Simulation summary

glassy SiO_x at x = 1.5 (Si₄₄O₆₆ structural model), reaction Si-Si + HCl → Si-Cl + H-Si of one molecule with one Si-Si bond, typical 2.37 Å Si–Si bond, attacked Si bonded to 3 O and 1 Si, leaving Si to 2 O and 2 Si at angles 99°, 109°, 117° to the bond, in the product by r2SCAN+rVV10 (remark: the glass is a bond-switching model) => net Bader charge of the silicon atom under attack 3.18 e, net atomic charge of the leaving Si from Bader analysis 2.44 e, AIM charge on the chlorine atom from the reactant molecule -0.75 e, net atomic charge of the transferred H from Bader analysis -0.66 e
porous methylated silica glass (SiCOH) containing two CH3 groups per three Si (modeled by Si₂₇C₁₈O₄₅H₅₄), reaction Si-CH3 + H2S → Si-SH + CH4 of one molecule with one Si-CH3 bond, in the product state for a single 1.84 Å bond selected for its low transition-state energy, attacked Si coordinated by 3 O and 1 C, leaving C by 3 H and 1 Si at 111°, 111° and 112° to that bond by r2SCAN+rVV10 (remark: the glass is a bond-switching model) => net Bader charge of the silicon atom under attack 3.14 e, AIM charge on the sulfur atom from the reactant molecule -0.66 e
a-SiC:H with 42 at.% H (modeled as Si₄₀C₄₄H₆₀), reaction Si-H + CH3OH → Si-OCH3 + H2 of one molecule with one Si-H bond, at one 1.5 Å bond picked for a low transition state and for a low product, with the attacked Si bonded to 1 H and 3 C, and the leaving H to 1 Si, with the molecule beside it, before it reacts by r2SCAN+rVV10 (remark: the glass is a bond-switching model) => net Bader charge of the silicon atom under attack 2.71 e, net atomic charge of the leaving H from Bader analysis -0.67 e, AIM charge on the oxygen atom from the reactant molecule -1.17 e, net atomic charge of the transferred H from Bader analysis 0.59 e
amorphous hydrogenated silicon carbonitride (a-SiCN:H) containing 21 at.% hydrogen (Si₄₆N₃₂C₂₆H₂₈ model), reaction Si-H + HCl → Si-Cl + H2 of one molecule with one Si-H bond, at one 1.5 Å bond picked as typical, with the attacked Si bonded to H at 1.50, C at 1.78, C at 1.82 and C at 1.97 Å, and the leaving H to 1 Si, in the product by r2SCAN+rVV10 (remark: the glass is a bond-switching model) => net Bader charge of the silicon atom under attack 2.81 e, AIM charge on the chlorine atom from the reactant molecule -0.78 e
glassy SiO_x at x = 1.75 (Si₄₀O₇₀ structural model), reaction Si-Si + H2 → Si-H + H-Si of one molecule with one Si-Si bond, at one 2.33 Å bond picked for a low transition state and as typical, with the attacked Si bonded to 3 O and 1 Si, and the leaving Si to 2 O and 2 Si at angles of 103°, 113° and 114° to the bond, at the transition state by r2SCAN+rVV10 (remark: the glass is a bond-switching model; other bonds change too) => net Bader charge of the silicon atom under attack 2.96 e, net atomic charge of the leaving Si from Bader analysis 2.40 e, atoms-in-molecules (AIM) net charge of the molecule's attacking hydrogen -0.71 e, net atomic charge of the transferred H from Bader analysis -0.49 e
amorphous-phase La₂Si₂O₇, reaction Si-O + NH3 → Si-NH2 + H-O of one molecule with one Si-O bond, a single Si–O bond of 1.63 Å picked for a low-lying TS, where the attacked Si has 4 O neighbours and the leaving O has 1 Si and 2 La, inclined at 100° and 130° to the bond, in the reacted structure by r2SCAN+rVV10 (remark: a learned potential made the glass; other bonds change too) => net Bader charge of the silicon atom under attack 3.18 e, net atomic charge of the leaving O from Bader analysis -1.34 e, AIM charge on the nitrogen atom from the reactant molecule -1.60 e, net atomic charge of the transferred H from Bader analysis 0.63 e
borosilicate glass with a 4:15 molar ratio of boron to silicon (model composition Si₃₀B₈O₇₂), reaction Si-O + HCl → Si-Cl + H-O of one molecule with one Si-O bond, at one 1.62 Å bond picked for a low transition state, with the attacked Si bonded to 4 O, and the leaving O to 1 B and 1 Si at an angle of 136° to the bond, at the transition state by r2SCAN+rVV10 (remark: the glass is a bond-switching model) => net Bader charge of the silicon atom under attack 3.16 e, net atomic charge of the leaving O from Bader analysis -1.46 e, AIM charge on the chlorine atom from the reactant molecule -0.74 e, net atomic charge of the transferred H from Bader analysis 0.65 e
densified amorphous SiO2, reaction Si-O + H2 → Si-H + H-O of one molecule with one Si-O bond, at one 1.61 Å bond picked as typical, with the attacked Si bonded to 4 O, and the leaving O to 2 Si at an angle of 142° to the bond, before the molecule comes by r2SCAN+rVV10 (remark: the glass is a bond-switching model) => net Bader charge of the silicon atom under attack 3.26 e, net atomic charge of the leaving O from Bader analysis -1.63 e
PSG with a 1:8 P:Si atomic ratio (modeled as Si₃₂P₄O₇₄), reaction Si-O + CH3OH → Si-OCH3 + H-O of one molecule with one Si-O bond, initial state with the molecule next to one representative site: d(Si–O) = 1.61 Å, ∠Si–O–Si = 132°, attacked Si neighbors 4 O, leaving O neighbors 2 Si by r2SCAN+rVV10 (remark: the glass is a bond-switching model) => net Bader charge of the silicon atom under attack 3.27 e, net atomic charge of the leaving O from Bader analysis -1.62 e, AIM charge on the oxygen atom from the reactant molecule -1.18 e, net atomic charge of the transferred H from Bader analysis 0.62 e